At the r2SCAN level, NaPd4Cd8 (I4/mmm) shows a net magnetic moment of 0.0 μB/atom.

At the r²SCAN+rVV10 level, hexagonal Ti(10-10) deposited on orthorhombic Rb<sub>2</sub>PtS<sub>2</sub>(011) (remark: this method failed a lab check: work of separation) shows a work of separation of 1.09 J/m².

According to r²SCAN+rVV10, pyrite-type RuTe<sub>2</sub>(100) deposited on cubic BaSnO<sub>3</sub>(100) has a work of separation of 0.595 J/m², a shortest distance across of 2.08 Å and an interface dipole of -0.0427 eV.

At the r²SCAN+rVV10 with HSE06 band edges level, P63/mmc Ti2GaC(0001) on R-3m LiRhO2(0001) (remark: this method failed a lab check: a barrier's change between two metals on one substrate) shows an electron barrier of 2.21 eV and a hole barrier of 1.17 eV.

According to r²SCAN with hybrid band edges, amorphous Al0.6Hf0.4O1.46N0.16 on 4H-SiC (remark: a learned potential made the glass) has a hole barrier of 2.05 eV.

At the r²SCAN+rVV10 with HSE06 band edges level, cubic CdTe(100)/tetragonal BaTe<sub>2</sub>(112) shows a valence offset (film less substrate) of -0.498 eV and a conduction offset (film less substrate) of -0.286 eV.

According to r²SCAN+rVV10 with HSE06 band edges, orthorhombic GaO<sub>2</sub>H(100)/monoclinic Ga<sub>2</sub>O<sub>3</sub>(100) has a valence offset (film less substrate) of -1.02 eV and a conduction offset (film less substrate) of 0.332 eV.

According to r²SCAN+rVV10, Cmc21 Rb2Se3(010) on Pm-3m ScF3(100) has a work of separation of 0.867 J/m², a shortest distance across of 2.61 Å and an interface dipole of -2.88 eV.

At the r²SCAN+rVV10 level, Cd(0001)/HfGeO<sub>4</sub>(001) (remark: this method failed a lab check: a work of adhesion's change between two substrates) shows a work of separation of 0.500 J/m², a work of adhesion (at most twice the metal's surface energy) of 0.497 J/m² and a contact angle of 85.3 degrees.

At the r²SCAN+rVV10 with HSE06 band edges level, orthorhombic PtF<sub>4</sub>(010)/orthorhombic Si<sub>2</sub>N<sub>2</sub>O(110), coincidence cell 2 shows a valence offset (film less substrate) of -0.539 eV and a conduction offset (film less substrate) of -3.89 eV.

At the a dielectric-dependent hybrid + SOC level, LaGaO<sub>3</sub>/LaAlO<sub>3</sub>, (001) orientation, at the in-plane lattice constant of NdGaO<sub>3</sub> (remark: this method failed a lab check: barrier for electrons) shows an electron barrier from the first layer into the second of -0.325 eV.

At the r²SCAN+rVV10 with HSE06 band edges level, cubic Cs<sub>2</sub>TeCl<sub>6</sub>(110)/tetragonal HfO<sub>2</sub>(100), coincidence cell 3 shows a valence offset (film less substrate) of 0.378 eV and a conduction offset (film less substrate) of -2.74 eV.

At the HSE06 with r²SCAN's spin-orbit shift level, a bilayer with BiClTe on top of GeS shows a theoretical lower sheet's gap of 2.38 eV and a theoretical upper sheet's gap of 1.54 eV.

According to r²SCAN+rVV10, MoTe2 on HfS2 has a binding energy of 15.7 meV/Å², a spacing of 3.59 Å and an interface dipole of -0.157 eV.

At the r²SCAN+rVV10 level, Pnma HfSi(001) on P63/mmc Ru(10-11), fit 2 shows a work of separation of 4.55 J/m², a shortest distance across of 2.33 Å and a contact potential of -1.22 eV.

According to r²SCAN+rVV10 with HSE06 band edges, rhombohedral Sb<sub>2</sub>Te<sub>3</sub>(0001)/fluorite ThO<sub>2</sub>(111) has a valence offset (film less substrate) of 2.07 eV and a conduction offset (film less substrate) of -3.75 eV.